Relaxed structures from a DFT study of a P vacancy near the interface of pseudomorphic In0.5Ga0.5As on InP(001)

They can include metastable forms and reference structures, such as a clean host or a free molecule. Learned potentials proposed many of the starting structures, and made any amorphous part.

A periodic cell (As56Ga24In72P39, net moment 1 μB), relaxed in r2SCAN:
191
Lattice="11.8138 0 0 0 11.8138 0 0 0 35.5036" pbc="T T T"
As 4.356 1.58 0.736
As 10.271 1.581 0.745
As 1.515 4.346 0.747
As 7.423 4.349 0.737
As 4.361 7.488 0.747
As 10.25 7.478 0.732
As 7.421 10.248 0.743
As 1.525 10.265 0.737
In 5.89 0.011 2.182
In 11.803 0.009 2.188
Ga 2.938 2.96 2.22
Ga 8.846 2.965 2.217
In 5.895 5.917 2.187
In 11.791 5.916 2.182
Ga 2.942 8.876 2.219
Ga 8.845 8.865 2.22
As 1.593 1.465 3.673
As 7.498 1.466 3.666
As 4.295 4.452 3.667
As 10.199 4.452 3.671
As 1.588 7.375 3.662
As 7.499 7.371 3.673
As 4.296 10.362 3.671
As 10.201 10.358 3.667
Ga 8.852 0.004 5.149
In 5.898 2.959 5.125
In 11.805 2.96 5.127
Ga 2.942 5.913 5.146
In 5.898 8.867 5.127
In 11.805 8.866 5.125
Ga 2.946 0.005 5.155
Ga 8.851 5.911 5.154
As 4.315 1.479 6.608
As 10.221 1.478 6.606
As 1.585 4.433 6.607
As 7.49 4.43 6.609
As 4.313 7.385 6.605
As 10.222 7.386 6.608
As 1.584 10.338 6.608
As 7.492 10.338 6.608
In 5.905 0.002 8.088
In 11.811 0.002 8.088
Ga 2.951 2.955 8.07
Ga 8.858 2.953 8.07
In 5.904 5.909 8.087
In 11.812 5.909 8.088
Ga 2.951 8.86 8.069
Ga 8.859 8.861 8.071
As 1.599 1.482 9.547
As 7.506 1.481 9.547
As 4.313 4.419 9.546
As 10.22 4.418 9.546
As 1.599 7.388 9.547
As 7.506 7.388 9.547
As 4.313 10.325 9.545
As 10.221 10.325 9.547
In 0.004 2.951 11.028
In 5.912 2.95 11.027
Ga 2.958 5.902 11.008
Ga 8.866 5.902 11.009
In 0.005 8.857 11.028
In 5.911 8.858 11.027
Ga 2.959 11.808 11.008
Ga 8.865 11.809 11.008
As 4.329 1.451 12.486
As 10.234 1.452 12.485
As 1.599 4.439 12.486
As 7.506 4.437 12.487
As 4.328 7.358 12.485
As 10.237 7.358 12.487
As 1.599 10.344 12.488
As 7.505 10.346 12.486
Ga 2.965 2.943 13.925
Ga 8.872 2.943 13.928
Ga 2.966 8.848 13.929
Ga 8.872 8.851 13.925
In 0.015 5.899 13.993
In 5.919 5.899 13.988
In 0.011 11.806 13.988
In 5.92 11.806 13.992
As 1.618 1.498 15.422
As 7.526 1.497 15.43
As 4.323 4.383 15.421
As 10.229 4.382 15.424
As 1.624 7.401 15.432
As 7.525 7.405 15.422
As 4.323 10.29 15.424
As 10.227 10.292 15.422
In 0.019 2.938 16.934
In 5.923 2.942 16.934
Ga 2.98 5.886 16.865
Ga 8.88 5.894 16.853
In 0.017 8.849 16.931
In 5.927 8.846 16.934
Ga 2.97 11.799 16.854
Ga 8.88 11.798 16.862
As 4.383 1.357 18.348
As 7.473 4.518 18.349
As 10.292 7.265 18.347
As 1.564 10.423 18.349
As 10.299 1.354 18.357
As 1.569 4.505 18.357
As 4.399 7.26 18.359
As 7.477 10.415 18.357
In 2.972 2.918 19.927
In 8.887 2.942 19.909
In 2.973 8.836 19.905
In 8.889 8.836 19.924
In 0.03 5.894 19.956
In 5.955 5.896 19.982
In 0.029 11.793 19.975
In 5.926 11.793 19.956
P 7.405 1.478 21.401
P 4.459 4.393 21.407
P 10.378 4.393 21.41
P 1.49 7.393 21.414
P 4.459 10.285 21.406
P 10.386 10.276 21.43
P 1.501 1.459 21.45
P 7.436 7.38 21.456
In 5.934 2.936 22.894
In 0.027 2.95 22.922
In 2.977 5.892 22.872
In 8.958 5.896 22.929
In 5.92 8.839 22.918
In 2.973 11.734 22.914
In 8.891 11.789 22.858
In 0.037 8.829 22.958
P 4.453 1.44 24.341
P 7.422 4.419 24.346
P 10.358 1.444 24.355
P 1.498 4.448 24.378
P 4.423 7.371 24.374
P 7.423 10.32 24.356
P 10.469 7.315 24.484
P 1.545 10.237 24.462
In 2.988 2.942 25.796
In 8.882 2.936 25.822
In 5.916 5.879 25.799
In 8.874 8.8 25.816
In 0.06 11.807 25.814
In 5.934 11.797 25.82
In 0.21 5.913 26.091
In 2.945 8.685 26.058
P 1.475 1.506 27.294
P 7.355 1.508 27.294
P 10.327 4.412 27.309
P 4.366 4.495 27.274
P 7.355 7.385 27.295
P 4.454 10.356 27.304
P 10.32 10.358 27.261
In 2.634 6.182 28.296
In 2.969 0.033 28.734
In 8.826 5.89 28.737
In 8.821 0.031 28.775
In 5.849 3.009 28.752
In 11.807 2.974 28.796
In 5.875 8.859 28.791
In 11.624 9.048 28.951
P 1.513 4.549 30.105
P 4.271 7.352 30.086
P 4.408 1.513 30.237
P 10.315 1.491 30.246
P 7.355 4.439 30.237
P 7.375 10.335 30.244
P 1.508 10.361 30.246
P 10.297 7.363 30.25
In 5.798 5.933 31.605
In 5.888 0.019 31.69
In 11.793 0.027 31.716
In 2.924 3.044 31.657
In 8.832 2.968 31.732
In 0.027 5.888 31.675
In 2.963 8.825 31.71
In 8.825 8.876 31.757
P 7.308 7.354 33.143
P 1.471 1.51 33.151
P 7.358 1.465 33.192
P 4.407 4.479 33.176
P 10.329 4.471 33.172
P 1.453 7.371 33.188
P 4.412 10.364 33.168
P 10.331 10.366 33.198
In 5.88 2.975 34.63
In 11.795 2.97 34.635
In 5.884 8.873 34.633
In 2.933 0.026 34.665
In 8.842 0.012 34.701
In 2.933 5.921 34.698
In 8.821 5.921 34.662
In 11.803 8.865 34.652

A periodic cell (As56Ga24In72P39, net moment 1 μB), relaxed in r2SCAN:
191
Lattice="11.8138 0 0 0 11.8138 0 0 0 35.5036" pbc="T T T"
As 1.531 4.324 0.746
As 4.38 7.476 0.749
As 10.276 7.469 0.749
As 4.374 1.567 0.756
As 10.284 1.561 0.758
As 7.437 4.333 0.761
As 1.536 10.238 0.754
As 7.446 10.237 0.754
Ga 8.863 2.95 2.23
Ga 2.954 2.952 2.229
In 5.905 5.906 2.197
In 11.813 5.898 2.185
Ga 2.958 8.857 2.227
Ga 8.865 8.855 2.23
In 0.004 11.806 2.197
In 5.91 11.809 2.19
As 1.604 1.457 3.679
As 7.51 1.456 3.677
As 4.304 4.446 3.68
As 10.213 4.445 3.678
As 1.603 7.36 3.672
As 7.511 7.364 3.679
As 4.307 10.352 3.678
As 10.214 10.35 3.681
In 0.003 2.952 5.13
In 5.909 2.952 5.129
In 0.005 8.856 5.129
In 5.91 8.86 5.13
Ga 2.957 0 5.157
Ga 2.953 5.907 5.157
Ga 8.863 5.906 5.157
Ga 8.863 11.812 5.157
As 4.321 1.479 6.612
As 10.227 1.478 6.612
As 1.589 4.43 6.613
As 7.497 4.43 6.612
As 4.319 7.386 6.611
As 10.228 7.385 6.612
As 1.591 10.336 6.611
As 7.497 10.337 6.613
In 0.003 0.002 8.087
In 5.91 0.003 8.089
Ga 2.956 2.956 8.071
Ga 8.863 2.956 8.071
In 0.002 5.909 8.089
In 5.909 5.91 8.087
Ga 2.956 8.863 8.071
Ga 8.863 8.863 8.071
As 1.598 1.488 9.547
As 7.505 1.488 9.548
As 4.312 4.427 9.547
As 10.219 4.426 9.548
As 1.599 7.395 9.547
As 7.505 7.395 9.547
As 4.313 10.334 9.548
As 10.22 10.333 9.547
Ga 2.956 0.006 11.005
Ga 8.863 0.005 11.005
In 0.003 2.959 11.024
In 5.91 2.959 11.023
Ga 2.956 5.913 11.005
Ga 8.863 5.912 11.005
In 0.003 8.866 11.024
In 5.91 8.866 11.024
As 4.321 1.468 12.483
As 10.227 1.467 12.483
As 1.591 4.454 12.483
As 7.497 4.454 12.482
As 4.32 7.375 12.483
As 10.228 7.375 12.482
As 1.591 10.361 12.482
As 7.498 10.361 12.483
Ga 2.957 2.963 13.919
Ga 8.863 2.962 13.918
Ga 2.956 8.871 13.919
Ga 8.864 8.869 13.919
In 0.003 0.008 13.983
In 5.91 0.01 13.983
In 0.004 5.917 13.983
In 5.91 5.915 13.982
As 1.605 1.52 15.416
As 7.511 1.521 15.418
As 4.307 4.408 15.419
As 10.213 4.407 15.415
As 1.605 7.43 15.418
As 7.512 7.427 15.415
As 4.307 10.315 15.417
As 10.215 10.313 15.419
Ga 2.957 0.014 16.847
Ga 8.864 0.011 16.847
Ga 2.958 5.923 16.847
Ga 8.863 5.917 16.845
In 0.003 2.965 16.919
In 5.91 2.965 16.924
In 0.004 8.873 16.927
In 5.912 8.873 16.919
As 4.366 1.389 18.344
As 10.274 1.389 18.341
As 1.542 4.548 18.336
As 7.453 4.545 18.343
As 4.372 7.297 18.342
As 10.27 7.293 18.341
As 1.547 10.456 18.343
As 7.451 10.451 18.341
In 2.956 2.976 19.895
In 8.861 2.964 19.902
In -0.001 5.917 19.949
In 2.967 8.884 19.9
In 8.859 8.872 19.901
In 0.003 0.018 19.953
In 5.911 0.013 19.953
In 5.914 5.922 19.954
P 1.478 1.523 21.404
P 7.379 1.514 21.409
P 4.441 4.422 21.405
P 10.343 4.42 21.413
P 1.476 7.422 21.388
P 7.372 7.43 21.419
P 4.447 10.333 21.414
P 10.342 10.329 21.4
In 2.965 0.022 22.875
In 8.861 0.011 22.869
In 11.806 2.95 22.906
In 5.91 2.969 22.911
In 8.841 5.911 22.864
In 2.985 5.959 22.853
In 0.037 8.903 22.885
In 5.894 8.877 22.942
P 1.525 4.45 24.348
P 10.336 7.425 24.342
P 4.429 1.497 24.375
P 10.331 1.473 24.377
P 7.375 4.458 24.381
P 4.387 7.418 24.396
P 1.499 10.363 24.353
P 7.408 10.354 24.376
In 11.64 5.74 25.671
In 8.829 2.937 25.841
In 5.859 5.925 25.847
In 5.9 11.812 25.844
In 11.81 11.783 25.839
In 2.968 2.968 25.883
In 8.875 8.883 25.881
In 2.784 8.774 25.959
P 1.478 1.461 27.303
P 7.379 1.468 27.336
P 10.325 4.415 27.346
P 7.374 7.386 27.303
P 4.411 10.318 27.276
P 4.303 4.565 27.36
P 10.489 10.2 27.354
In 0.349 8.526 28.635
In 2.654 6.153 28.733
In 0.031 2.932 28.8
In 5.852 3.009 28.767
In 8.856 5.944 28.805
In 5.885 8.87 28.77
In 8.925 11.743 28.762
In 2.971 11.792 28.778
P 4.427 1.488 30.241
P 10.334 1.465 30.239
P 7.386 4.423 30.239
P 4.381 7.394 30.215
P 10.398 7.401 30.208
P 1.495 10.264 30.196
P 7.399 10.317 30.235
P 1.475 4.431 30.258
In 5.922 0.001 31.69
In 8.856 2.939 31.735
In 2.956 2.95 31.741
In 5.876 5.903 31.674
In 11.786 5.885 31.715
In 8.891 8.848 31.711
In 0.006 11.759 31.66
In 2.973 8.873 31.752
P 1.466 1.422 33.17
P 7.38 1.447 33.2
P 10.328 4.432 33.21
P 4.434 4.451 33.199
P 1.472 7.353 33.189
P 7.378 7.353 33.163
P 10.349 10.346 33.193
P 4.455 10.368 33.203
In 0.004 2.926 34.639
In 0.008 8.847 34.649
In 5.923 8.852 34.64
In 5.908 2.951 34.652
In 2.948 5.908 34.703
In 8.844 5.902 34.697
In 2.955 11.811 34.701
In 8.869 11.804 34.7

A periodic cell (As56Ga24In72P39, net moment 1 μB), relaxed in r2SCAN:
191
Lattice="11.8138 0 0 0 11.8138 0 0 0 35.5036" pbc="T T T"
As 4.378 1.553 0.743
As 10.293 1.556 0.737
As 1.535 4.308 0.733
As 7.451 4.329 0.745
As 4.396 7.471 0.736
As 10.29 7.461 0.747
As 1.544 10.232 0.748
As 7.45 10.228 0.737
Ga 2.959 2.94 2.22
Ga 8.872 2.941 2.217
In 0.008 5.885 2.182
In 5.916 5.898 2.188
Ga 8.867 8.847 2.221
Ga 2.97 8.851 2.219
In 0.009 11.803 2.187
In 5.917 11.798 2.182
As 1.607 1.452 3.673
As 7.515 1.451 3.666
As 4.309 4.439 3.667
As 10.216 4.437 3.672
As 1.611 7.354 3.662
As 7.514 7.359 3.673
As 4.313 10.347 3.672
As 10.216 10.346 3.669
In 0.004 2.946 5.129
In 5.912 2.946 5.123
In 0.007 8.85 5.12
In 5.912 8.854 5.129
Ga 2.958 5.9 5.151
Ga 8.865 5.9 5.154
Ga 2.958 11.808 5.154
Ga 8.865 11.808 5.151
As 4.32 1.476 6.609
As 10.225 1.474 6.609
As 1.589 4.428 6.608
As 7.495 4.427 6.607
As 4.318 7.381 6.608
As 10.228 7.382 6.607
As 1.588 10.332 6.606
As 7.497 10.335 6.609
In 5.907 -0.001 8.089
Ga 2.953 2.954 8.071
Ga 8.86 2.953 8.07
In 0 5.906 8.088
In 5.907 5.905 8.089
Ga 2.953 8.86 8.07
Ga 8.861 8.86 8.07
In 0 11.811 8.088
As 1.592 1.489 9.547
As 7.499 1.489 9.547
As 4.306 4.426 9.549
As 10.213 4.426 9.547
As 1.592 7.395 9.547
As 7.499 7.396 9.547
As 4.306 10.332 9.547
As 10.213 10.333 9.548
Ga 2.949 0.006 11.008
Ga 8.855 0.006 11.009
In 5.902 2.958 11.028
In 11.809 2.959 11.029
Ga 2.948 5.913 11.01
Ga 8.856 5.912 11.008
In 5.901 8.865 11.029
In 11.809 8.865 11.028
As 4.31 1.469 12.486
As 10.216 1.47 12.488
As 1.579 4.458 12.488
As 7.487 4.456 12.485
As 4.308 7.378 12.489
As 10.217 7.376 12.486
As 1.58 10.363 12.486
As 7.486 10.364 12.487
Ga 2.945 2.965 13.925
Ga 8.85 2.965 13.928
Ga 2.941 8.873 13.93
Ga 8.851 8.872 13.925
In 5.898 0.012 13.992
In 11.805 0.011 13.989
In 5.898 5.917 13.989
In 11.804 5.921 13.994
As 1.589 1.526 15.422
As 7.495 1.526 15.429
As 4.293 4.411 15.423
As 10.197 4.413 15.426
As 1.585 7.438 15.432
As 7.496 7.432 15.422
As 4.29 10.321 15.426
As 10.199 10.319 15.423
Ga 2.938 0.02 16.86
Ga 8.848 0.015 16.858
In 5.892 2.971 16.938
In 11.801 2.97 16.929
Ga 2.941 5.923 16.855
Ga 8.844 5.925 16.859
In 5.893 8.875 16.929
In 11.794 8.884 16.943
As 1.527 4.551 18.348
As 4.349 7.301 18.349
As 7.433 10.455 18.349
As 4.341 1.4 18.358
As 10.258 1.396 18.35
As 7.429 4.557 18.358
As 10.244 7.306 18.358
As 1.522 10.471 18.36
In 2.93 2.98 19.925
In 8.849 2.978 19.909
In 2.93 8.877 19.907
In 8.825 8.876 19.928
In 5.887 0.016 19.957
In 11.802 0.044 19.982
In 5.886 5.934 19.976
In 11.802 5.934 19.957
P 7.355 1.526 21.401
P 4.399 4.448 21.432
P 10.332 4.436 21.41
P 1.457 7.425 21.415
P 4.411 10.332 21.408
P 10.331 10.332 21.408
P 1.445 1.554 21.455
P 7.335 7.434 21.451
In 2.933 0.01 22.877
In 8.843 0.023 22.852
In 5.883 2.981 22.9
In 2.923 5.941 22.921
In 8.858 5.93 22.88
In 11.799 8.88 22.915
In 11.805 3.046 22.968
In 5.827 8.875 22.957
P 10.313 1.499 24.344
P 7.362 10.37 24.341
P 4.401 1.499 24.357
P 7.366 4.462 24.356
P 10.341 7.386 24.378
P 1.478 10.341 24.375
P 1.423 4.569 24.483
P 4.315 7.436 24.466
In 5.892 0.023 25.82
In 11.787 0.009 25.799
In 2.896 2.964 25.817
In 8.843 2.971 25.821
In 5.902 5.964 25.816
In 8.85 8.892 25.796
In 0.005 6.111 26.087
In 2.776 8.853 26.061
P 1.478 1.448 27.296
P 7.415 1.446 27.294
P 4.456 4.408 27.263
P 10.321 4.416 27.309
P 7.413 7.381 27.295
P 10.404 10.271 27.272
P 4.451 10.358 27.305
In 0.281 8.546 28.291
In 11.798 2.918 28.736
In 5.941 8.874 28.733
In 5.942 2.913 28.774
In 8.884 5.9 28.797
In 2.955 11.782 28.793
In 8.918 11.755 28.754
In 3.149 5.71 28.959
P 10.465 7.423 30.101
P 1.445 10.177 30.087
P 4.433 1.47 30.245
P 10.349 1.45 30.238
P 7.398 4.406 30.247
P 4.459 7.415 30.248
P 7.419 10.311 30.237
P 1.455 4.386 30.252
In 0.028 11.706 31.606
In 8.877 2.926 31.733
In 5.937 5.886 31.717
In 11.798 5.935 31.674
In 8.955 8.831 31.654
In 2.92 8.87 31.71
In 5.928 11.794 31.691
In 2.97 2.918 31.759
P 1.465 1.385 33.146
P 7.39 1.435 33.193
P 4.443 4.443 33.198
P 10.362 4.441 33.172
P 1.483 7.343 33.188
P 7.437 7.362 33.151
P 4.442 10.336 33.169
P 10.369 10.332 33.175
In 0.015 2.916 34.611
In 5.92 2.936 34.648
In 0.015 8.841 34.645
In 5.935 8.842 34.613
In 2.959 5.897 34.706
In 8.878 5.889 34.687
In 2.966 11.792 34.685
In 8.882 11.789 34.683

A periodic cell (As56Ga24In72P39, charge +1), relaxed in r2SCAN:
191
Lattice="11.8138 0 0 0 11.8138 0 0 0 35.5036" pbc="T T T"
As 10.305 1.578 0.746
As 4.414 7.491 0.743
As 4.393 1.577 0.758
As 1.551 4.338 0.752
As 7.463 4.351 0.751
As 10.302 7.484 0.761
As 7.464 10.25 0.753
As 1.553 10.254 0.756
In 0.017 0.009 2.201
In 5.925 0.003 2.199
Ga 2.97 2.96 2.237
Ga 8.88 2.96 2.228
In 0.018 5.908 2.201
In 5.926 5.914 2.201
Ga 2.981 8.869 2.227
Ga 8.879 8.867 2.238
As 1.617 1.468 3.68
As 7.525 1.468 3.673
As 4.32 4.455 3.678
As 10.226 4.452 3.679
As 1.623 7.374 3.67
As 7.524 7.374 3.681
As 4.321 10.361 3.68
As 10.227 10.363 3.679
In 0.011 2.958 5.137
In 5.919 2.957 5.133
In 0.015 8.864 5.13
In 5.919 8.864 5.137
Ga 2.965 0.006 5.161
Ga 8.872 0.007 5.16
Ga 2.966 5.914 5.159
Ga 8.872 5.912 5.161
As 4.327 1.484 6.613
As 10.233 1.484 6.614
As 1.597 4.438 6.611
As 7.503 4.436 6.612
As 4.326 7.391 6.614
As 10.236 7.391 6.611
As 1.597 10.343 6.612
As 7.504 10.345 6.612
In 0.004 0.003 8.091
In 5.911 0.003 8.092
Ga 2.958 2.959 8.073
Ga 8.864 2.959 8.073
In 0.004 5.911 8.091
In 5.911 5.91 8.091
Ga 2.958 8.866 8.073
Ga 8.866 8.866 8.072
As 1.597 1.491 9.547
As 7.504 1.491 9.547
As 4.311 4.429 9.549
As 10.218 4.429 9.548
As 1.597 7.398 9.547
As 7.504 7.398 9.547
As 4.311 10.335 9.549
As 10.218 10.336 9.549
Ga 2.95 0.005 11.006
Ga 8.857 0.005 11.006
In 5.904 2.957 11.024
In 11.81 2.957 11.025
Ga 2.95 5.913 11.006
Ga 8.857 5.912 11.005
In 5.903 8.863 11.025
In 11.811 8.864 11.024
As 4.312 1.467 12.483
As 10.218 1.468 12.485
As 1.582 4.453 12.483
As 7.489 4.452 12.483
As 4.309 7.375 12.487
As 10.219 7.374 12.483
As 1.582 10.359 12.484
As 7.489 10.36 12.483
Ga 2.944 2.958 13.916
Ga 8.849 2.958 13.921
Ga 2.941 8.866 13.923
Ga 8.85 8.865 13.916
In 5.897 0.004 13.981
In 11.803 0.003 13.981
In 5.896 5.909 13.98
In 11.803 5.911 13.981
As 1.59 1.516 15.415
As 7.495 1.515 15.422
As 4.292 4.401 15.418
As 10.197 4.405 15.42
As 1.584 7.422 15.424
As 7.497 7.422 15.415
As 4.291 10.312 15.42
As 10.196 10.31 15.418
Ga 2.936 0.009 16.844
Ga 8.843 0.002 16.846
Ga 2.937 5.908 16.843
Ga 8.842 5.914 16.845
In 5.888 2.955 16.923
In 11.799 2.957 16.914
In 5.893 8.864 16.914
In 11.788 8.864 16.924
As 10.255 1.381 18.339
As 1.526 4.53 18.343
As 7.428 4.54 18.343
As 4.348 7.287 18.335
As 1.522 10.445 18.338
As 7.427 10.442 18.346
As 4.342 1.381 18.351
As 10.234 7.295 18.355
In 11.789 0 19.942
In 2.929 2.955 19.909
In 8.836 2.954 19.887
In 5.88 5.911 19.945
In 11.794 5.914 19.932
In 2.936 8.867 19.884
In 8.811 8.861 19.92
In 5.88 11.81 19.952
P 1.457 1.479 21.42
P 7.351 1.506 21.4
P 4.408 4.422 21.417
P 10.319 4.418 21.394
P 1.453 7.411 21.39
P 7.296 7.428 21.444
P 4.407 10.309 21.415
P 10.317 10.317 21.406
In 8.805 5.904 22.825
In 11.78 2.941 22.869
In 5.881 2.957 22.894
In 2.954 5.957 22.863
In 0.014 8.888 22.88
In 2.932 11.781 22.895
In 8.824 11.812 22.851
In 5.799 8.857 22.983
P 10.295 1.483 24.342
P 1.502 4.425 24.337
P 10.289 7.419 24.316
P 4.406 1.469 24.358
P 7.352 4.455 24.357
P 1.468 10.306 24.412
P 7.361 10.339 24.36
P 4.263 7.425 24.502
In 11.571 5.7 25.593
In 11.775 0.006 25.796
In 2.928 2.917 25.849
In 8.803 2.936 25.816
In 5.881 5.954 25.813
In 5.857 11.782 25.828
In 8.842 8.889 25.851
In 2.647 8.753 26.137
P 1.475 1.434 27.302
P 7.376 1.433 27.3
P 4.442 4.421 27.276
P 10.314 4.404 27.325
P 7.384 7.382 27.301
P 4.379 10.298 27.304
P 10.394 10.3 27.298
In 0.326 8.764 28.47
In 2.993 0.003 28.81
In 0.027 2.921 28.758
In 5.952 2.949 28.786
In 8.894 5.958 28.796
In 5.925 8.889 28.753
In 8.906 11.788 28.773
In 3.154 5.763 28.963
P 10.505 7.452 30.093
P 10.348 1.487 30.241
P 1.472 4.419 30.249
P 7.427 4.441 30.239
P 1.501 10.294 30.201
P 7.416 10.329 30.238
P 4.459 1.503 30.257
P 4.469 7.435 30.279
In 5.942 0.004 31.712
In 5.961 5.907 31.733
In 0.005 5.954 31.692
In 8.969 8.864 31.659
In 0.02 11.789 31.672
In 2.987 2.951 31.77
In 8.885 2.961 31.751
In 2.95 8.889 31.768
P 1.485 1.441 33.177
P 7.405 1.462 33.2
P 4.462 4.467 33.204
P 10.373 4.472 33.181
P 1.492 7.363 33.205
P 7.461 7.389 33.153
P 4.465 10.368 33.198
P 10.375 10.358 33.187
In 0.024 2.958 34.641
In 5.959 8.864 34.633
In 2.977 0.007 34.711
In 8.888 -0.001 34.705
In 5.932 2.957 34.664
In 2.976 5.917 34.723
In 8.89 5.917 34.705
In 0.022 8.865 34.663

A periodic cell (As56Ga24In72P39, charge +1), relaxed in r2SCAN:
191
Lattice="11.8138 0 0 0 11.8138 0 0 0 35.5036" pbc="T T T"
As 4.35 1.56 0.746
As 10.241 7.46 0.741
As 10.263 1.56 0.758
As 1.51 4.326 0.756
As 7.414 4.331 0.753
As 4.355 7.468 0.76
As 1.513 10.241 0.754
As 7.415 10.231 0.751
Ga 2.935 2.943 2.233
Ga 8.842 2.949 2.232
In 5.889 5.901 2.205
In 11.786 5.9 2.192
Ga 2.935 8.856 2.234
Ga 8.839 8.851 2.232
In 5.886 11.808 2.195
In 11.797 11.807 2.205
As 1.588 1.452 3.681
As 7.493 1.452 3.674
As 4.288 4.436 3.677
As 10.194 4.439 3.678
As 1.581 7.359 3.671
As 7.494 7.359 3.681
As 4.289 10.348 3.678
As 10.194 10.343 3.676
In 5.895 2.948 5.134
In 11.802 2.949 5.135
In 5.895 8.857 5.135
In 11.801 8.854 5.134
Ga 2.938 5.9 5.156
Ga 8.848 5.901 5.162
Ga 2.942 11.808 5.162
Ga 8.847 11.807 5.158
As 4.31 1.47 6.613
As 10.216 1.469 6.61
As 1.579 4.424 6.613
As 7.486 4.423 6.613
As 4.307 7.376 6.609
As 10.217 7.377 6.613
As 1.579 10.329 6.612
As 7.487 10.33 6.613
Ga 2.949 2.949 8.073
Ga 8.855 2.948 8.072
In 5.901 5.904 8.09
In 11.809 5.904 8.091
Ga 2.948 8.854 8.072
Ga 8.855 8.855 8.073
In 5.902 11.81 8.091
In 11.809 11.811 8.091
As 1.595 1.479 9.549
As 7.502 1.479 9.548
As 4.309 4.417 9.547
As 10.216 4.416 9.547
As 1.595 7.386 9.548
As 7.502 7.386 9.549
As 4.309 10.323 9.546
As 10.216 10.323 9.548
In 0.003 2.952 11.025
In 5.909 2.951 11.024
Ga 2.955 5.903 11.005
Ga 8.864 5.903 11.006
In 0.003 8.858 11.024
In 5.909 8.859 11.024
Ga 2.956 11.809 11.005
Ga 8.863 11.81 11.005
As 4.325 1.456 12.483
As 10.23 1.456 12.482
As 1.595 4.443 12.485
As 7.502 4.44 12.484
As 4.323 7.363 12.482
As 10.233 7.362 12.485
As 1.595 10.347 12.484
As 7.501 10.349 12.484
Ga 2.964 2.951 13.917
Ga 8.87 2.95 13.919
Ga 2.964 8.858 13.919
Ga 8.87 8.858 13.917
In 5.918 0 13.983
In 0.013 5.907 13.986
In 5.917 5.906 13.978
In 0.009 11.812 13.978
As 1.614 1.506 15.415
As 7.524 1.507 15.423
As 4.32 4.394 15.417
As 10.225 4.393 15.418
As 1.621 7.414 15.426
As 7.521 7.413 15.415
As 4.317 10.301 15.419
As 10.224 10.303 15.417
Ga 2.968 -0.001 16.841
Ga 2.979 5.904 16.849
Ga 8.875 5.905 16.841
Ga 8.879 11.813 16.848
In 0.015 2.949 16.917
In 5.925 2.956 16.92
In 0.016 8.864 16.918
In 5.924 8.858 16.916
As 4.381 1.374 18.339
As 1.562 4.527 18.338
As 7.472 4.53 18.346
As 10.288 7.281 18.335
As 1.559 10.443 18.345
As 7.471 10.431 18.343
As 10.293 1.373 18.351
As 4.401 7.273 18.352
In 5.932 0.003 19.936
In 2.979 2.957 19.891
In 8.888 2.96 19.902
In 0.018 5.904 19.936
In 2.975 8.855 19.88
In 8.888 8.859 19.896
In 0.025 0.004 19.96
In 5.956 5.911 19.969
P 1.484 1.527 21.42
P 7.403 1.498 21.4
P 4.463 4.408 21.405
P 10.374 4.414 21.416
P 1.488 7.407 21.39
P 7.46 7.386 21.444
P 4.462 10.305 21.391
P 10.372 10.303 21.416
In 2.989 0.018 22.821
In 2.938 5.882 22.837
In 8.886 0 22.852
In 0.022 2.99 22.938
In 5.942 2.959 22.892
In 8.968 5.911 22.944
In 11.812 8.813 22.904
In 5.962 8.865 22.867
P 4.46 1.456 24.339
P 4.465 7.335 24.317
P 1.464 10.364 24.33
P 10.35 1.471 24.358
P 7.415 4.446 24.362
P 1.497 4.484 24.413
P 7.428 10.331 24.356
P 10.496 7.327 24.505
In 3.204 9.079 25.582
In 0.024 0.036 25.847
In 5.965 0.021 25.815
In 2.989 2.949 25.793
In 8.909 2.986 25.828
In 8.887 8.815 25.81
In 5.924 5.882 25.853
In 0.309 6.02 26.148
P 1.476 1.518 27.299
P 7.39 1.52 27.301
P 4.376 4.466 27.296
P 10.391 4.469 27.304
P 7.383 7.385 27.301
P 10.332 10.343 27.274
P 4.459 10.366 27.323
In 2.636 5.997 28.486
In 2.926 0.031 28.759
In 8.818 0.002 28.786
In 11.774 2.949 28.806
In 5.861 2.978 28.773
In 8.842 5.874 28.756
In 5.875 8.808 28.793
In 11.628 8.983 28.944
P 4.257 7.332 30.098
P 4.408 1.481 30.24
P 7.36 4.421 30.239
P 1.464 4.451 30.202
P 1.492 10.325 30.241
P 7.353 10.31 30.238
P 10.297 1.465 30.255
P 10.288 7.345 30.277
In 5.799 5.903 31.622
In 2.934 2.975 31.716
In 0.002 5.876 31.725
In 2.948 8.812 31.732
In 5.882 11.805 31.709
In 11.781 11.811 31.722
In 8.824 2.948 31.752
In 8.808 8.859 31.772
P 7.35 1.443 33.2
P 1.456 1.462 33.176
P 10.313 4.443 33.197
P 4.405 4.455 33.187
P 7.296 7.334 33.152
P 1.449 7.354 33.204
P 4.405 10.34 33.18
P 10.318 10.345 33.202
In 11.789 2.944 34.656
In 5.879 2.953 34.651
In 2.93 5.9 34.717
In 8.807 5.901 34.684
In 11.791 8.849 34.668
In 5.877 8.85 34.652
In 2.928 11.806 34.694
In 8.836 11.808 34.716
